First-principles data

1. Si(100) 2×1 with both atoms of every dimer bearing one H, etch step (*Si)2(*SiH)SiH + HF(g) + H2O(g) → (*Si)(*SiH)SiHF + *SiH + H2O(g) (HF breaking the Si-Si back bond, with H2O as the proton's relay), A = 1.18 nm² per surface cell: ωB97M-V//r2SCAN+rVV10 (remark: r2SCAN+rVV10 missed its lab check on barriers) activation barrier relative to the adsorbed state 1.73 eV, apparent activation barrier relative to the separated reactants 0.99 eV, reverse activation energy from the adsorbed products 1.90 eV
2. gaseous TiHF3⁺, doublet, rearranged, cation of: trifluorohydridotitanium: ωB97X-D3(BJ) stockholder (Hirshfeld) charge on Ti 1.06 e, stockholder (Hirshfeld) charge on H 0.33 e, lowest net atomic charge on F from Hirshfeld population analysis -0.18 e, most positive fluorine Hirshfeld atomic charge -0.02 e, net Hirshfeld spin population at the Ti site 0.98, net Hirshfeld spin population at the H site 0.00
3. amorphous HfO₂ with 6.7 OH/nm², reaction O-H* + Hf(NMe2)4 → O-Hf(NMe2)3* + HNMe2 (Hf(NMe2)4 = tetrakis(dimethylamido)hafnium) at a full inhibitor layer of methanesulfonic acid (bound by MeSO3H + OH* → CH3SO3* + H2O; 4.2 per nm²), slab cell with a surface area of 1.19 nm²: r2SCAN+rVV10 (remark: not checked against measurements; a surface atom is drawn up, over an unknown barrier; one patch of a glass that a learned potential made; other bonds change too) adsorbed-product state energy with respect to the isolated reactants -1.24 eV, reaction energy between isolated reactants and isolated products -0.41 eV
4. RhO(CH₂CHCH₂) on Rh(211): optB88-vdW//rev-vdW-DF2 (remark: the same calculation in rev-vdW-DF2 missed its lab check) reaction energy to form it from solid rhodium and gaseous CH₄, H₂O and H₂ 2.02 eV
5. hydroxylated MgO(111), with 13.1 bridging OH per nm², band of the rock of CH3 bonded to Si (the 2nd highest in wavenumber of 3 such; 2 modes per cell) at the reacting site after the step O-H* + SiMe3(NMe2) → O-SiMe3* + HNMe2, A_cell = 0.9 nm²: GGA-PBEsol (remark: such values missed their lab check in r2SCAN+rVV10; the product may have lower forms) intensity-weighted harmonic frequency ΣI_iω_i/ΣI_i 731 cm-1
6. Al-substituted rutile TiO₂ (8-f.u. supercell, 2 Al_Ti, 1 oxygen vacancy), most stable configuration found, (101)-oriented film, -1% in-plane biaxial strain, P1 symmetry: DD-PBE0 on r2SCAN+rVV10 geometries (remark: not checked against measurements) computed VBM–CBM gap 3.80 eV
7. an O vacancy with 2 N in place of 2 O beside it near the interface of amorphous Al2O3 on amorphous InGaZnO4, 0.6 Å into the amorphous Al2O3 from interface 1: HISS (remark: one site in one model; a lower structure may be missing; a nearby site is lower; a lower state of another sort isn't counted; the defect moves or rebonds away from this site; includes a wider rearrangement of the stack; not checked against measurements) passivation energy relative to N₂ and O₂ molecular reservoirs (negative = exothermic), EF at midgap of amorphous InGaZnO₄ 8.77 eV
8. bare (0001) face of ruthenium, reaction HfCl4 → HfCl3* + Cl* at a full inhibitor layer of butylphosphonic acid (bound by BuPO3H2 → PC4H10O3* + ½ H2; 5.7 per nm²), cell footprint 1.57 nm², gas pressure set to 10 Pa: transition-state theory on r2SCAN+rVV10 (remark: not checked against measurements; a higher saddle may lie on the way; an inhibitor lifts off the surface, over an unknown barrier; from a constrained structure, not a true saddle; includes a rearrangement of the surface; the inhibitors move aside, over an unknown barrier; the reference layer relaxed to a lower form; with estimated vibrations) log10 of the first-order pre-exponential factor for reaction of the adsorbed species in s⁻¹ at 250 °C 12.0, log10 of the rate constant from the adsorbed state in s⁻¹ at 250 °C -11.5
9. Cu2O(100) with 5.6 bridging OH per nm² (a model of copper's native oxide), carrying the product of Ru(EtCp)2 → C14H17Ru* + H* (by C-H scission, and then H2O leaves to the gas, taking the surface's OH with it), H2 adsorbed, slab cell with a surface area of 1.43 nm²: r2SCAN+rVV10 (remark: the precursor's own reaction is doubtful; the reference surface relaxed to a lower form) Δμ per cell on adsorption (positive for positive end outward) 0.00 e Å, zero-point energy correction to the adsorption energy 0.06 eV, entropy of adsorption in the harmonic approximation at 250 °C and 1 bar -80 J/(mol K)
10. CH₃CH* decomposition to CH₃* + CH* on an Si-terminated MnP-type RhSi(011) slab with axes labelled so that b < a < c: harmonic transition-state theory on rev-vdW-DF2 (remark: this method missed its lab check on barriers) log10 kf(200 °C) in s⁻¹ -7.3, log10 kf(300 °C) in s⁻¹ -3.7, log10 kf(400 °C) in s⁻¹ -1.2, log10 kb (s⁻¹ per site, unit coverages) at 300 °C -2.2
11. Sn-substituted R3m InGaZnO₄ (Ga-site fraction 4%, dopant density 4.9×10²⁰ cm⁻³), periodically doped crystal, Ga and Zn segregated by layer, neutral dopants, cell held at the pristine r2SCAN size and shape, no spin-orbit interaction: LAK on r2SCAN geometries (remark: not checked against measurements) Fermi energy measured from the bottom of the conduction band 0.749 eV
12. V_O in a-In₂O₃, sample-averaged, EF = CBM, ½O₂ reference: HSE06 (relaxed in HSE06) (remark: a learned potential made the glass; not checked against measurements) formation plus migration energy for long-range diffusion, from the lowest-energy site, charge state +2 2.24 eV
13. β-Si₃N₄(0001) (NH₂: 6.0 nm⁻², NH: 6.0 nm⁻²), etch step (*N)2(*NH)SiF + HF(g) → (*N)2SiF2···*NH2 (HF adding across the Si-N back bond (to *NH); biaxially strained by +4%), 1.62 nm² slab model: transition-state theory on rev-vdW-DF2//r2SCAN+rVV10 (remark: r2SCAN+rVV10 missed its lab check on barriers; a higher saddle may lie on the way) log10 of the reaction rate per free site in s⁻¹ from the gas phase at 1 Torr and 250 °C -2.8, log10 of the reaction rate per free site in s⁻¹ from the gas phase at 1 Torr and 600 °C -0.7, log10 of the elementary-step rate constant in s⁻¹ from the adsorbed state at T = 25 °C -7.3, log10 of the elementary-step rate constant in s⁻¹ from the adsorbed state at T = 250 °C 1.2, log10 of the elementary-step rate constant in s⁻¹ from the adsorbed state at T = 600 °C 5.7
14. 4H-carborundum, substitutional oxygen on the carbon site, 4H structure, h site of the C sublattice, defect charge +1, 1 unpaired e⁻, 1 × 10^20 defects per cm³, scattering by free carriers omitted, mean over directions: PBEsol (partly with r2SCAN force constants) + T-matrix and Boltzmann transport (remark: the same calculation in r2SCAN missed its lab check on dopants that give free carriers; the defect's scattering is probably a little low; leaves out scattering by the defect's spin or reorientation; from a small supercell, whose images affect the defect strongly) LTC at 300 K with the defect modelled solely by changes in interatomic force constants 185 W/mK
15. adsorbate-free W (110) facet, Cl atom (in Cl2MoO; bonded to Mo, and to 2 W of the surface) of the adsorbed product of the step MoO2Cl2 → MoOCl2* + O*, surface concentration Γ = 0.88 nm⁻²: r2SCAN+rVV10 (remark: the product may have lower forms) bond length d(Cl-Mo) 2.69 Å, shortest adsorbate–surface Cl–W distance 2.55 Å, longest adsorbate–surface Cl–W bond 2.65 Å, height along the surface normal, measured from the adsorbate-free slab's topmost heavy atom 2.2 Å
16. gas-phase ion-pair formation e⁻ + InMe2(CH2Ph) → InMe2⁺ + CH2Ph⁻ + e⁻: B2GP-PLYP-D3(BJ)//ωB97X-D3(BJ) (remark: not checked against measurements) thermochemical threshold Eth(0 K) 7.21 eV
17. amorphous In-Ga-Zn oxide (In:Ga:Zn = 1:2:1), O atom (neighbours Ga at 1.86 Å (which has 4 O), In at 2.13 Å (5 O), In at 2.23 Å (5 O), In at 2.31 Å (6 O); 2.62 Å from the defect) at an O vacancy (charge +2; the missing O was bonded to 1 In and 2 Ga; nearest metals Ga at 2.0 Å, In at 2.4 Å, Ga at 2.6 Å, Zn at 2.6 Å and In at 3.2 Å), 1 eV broadening, energy scale calibrated to ZnO's measured peak: r2SCAN with half a core hole (remark: such values missed their lab check; a learned potential made the glass; includes a lasting rearrangement of the glass) O K-edge absorption onset at a cross section of 0.25 Mb 531.63 eV, normalized first moment of the O K-edge XAS spectrum over 528–548 eV 539.20 eV, O K-edge XANES peak energy (peak 1 of 2) 533.0 eV, O K-edge absorption peak energy (2nd of 2 peaks) 540.8 eV
18. OSG network (SiCOH) of composition Si₂₇C₁₈O₄₅H₅₄ with 1.5 silicon atoms per CH3 group, reaction Si-CH3 + CH3OH → Si-OCH3 + CH4 of one molecule with one Si-CH3 bond, site selected as typical, Si–C distance 1.85 Å, first shell of 3 O and 1 C for the attacked Si, 3 H and 1 Si for the leaving C, Si–C–neighbor angles 111°, 111°, 111°: r2SCAN+rVV10 (remark: not checked against measurements; the glass is a bond-switching model) relative energy ΔE of the reactant complex (free gas + empty glass = 0) -0.45 eV
19. rutile TiO2 with 1 Nd for Ti and 1 F for O in 8 formula units, lowest arrangement found, stress-free, space group P1, the ideal rutile cell's axes a ≤ b: LDA (remark: not checked against measurements; the rutile cell is partly reconstructed; the cell is polar, so this may be a frozen ferroelectric's response; undoped rutile TiO2 comes out much too soft; includes local shifts around the defects) ionic polarisation using formal charges 6.0 μC/cm2
20. t-zirconium(IV) oxide, substitutional manganese on the zirconium site: r2SCAN with HSE06 band edges (remark: such peaks were too low in GaN; this method missed its lab check on levels) emission maximum assuming radiative hole capture by a center of charge -2 1.70 eV
21. gas-phase reaction GeF3(OH) → GeF3 + OH: r2SCAN-D4//PBE0-D3(BJ) (remark: not checked against measurements) bond dissociation enthalpy (BDE) at 298 K 413.9 kJ mol⁻¹
22. H atom loss on electron ionization of gaseous SiH₃(OCH₂CF₃) leaving a rearranged SiH₂(OCH₂CF₃)⁺ cation and 2 free electrons: CCSD(T)//ωB97X-D3(BJ) (remark: not checked against measurements) thermochemical threshold Eth(0 K) 10.43 eV
23. Co(0001) (clean surface), ordered monolayer of the amine C12H27N (R-NH2 → RNH2*, R = dodecyl): r2SCAN+rVV10 on rev-vdW-DF2 geometries (remark: not checked against measurements; a small difference, which magnifies errors) ΔE per added molecule (3.81 → 4.76 molecules/nm², ΔE < 0 favorable) -1.3 eV, ΔE per added molecule (4.76 → 5.44 molecules/nm², ΔE < 0 favorable) -1.3 eV
24. aqueous half-reaction [V(OH)(H2O)5]²⁺ + H⁺ + e⁻ ⇌ [V(H2O)6]²⁺: PBE0-D3(BJ)/SMD//B3LYP-D4 with 12 explicit outer waters (remark: the method's mean absolute error on like measurements is 0.19 V) standard potential E° vs. SHE -0.04 V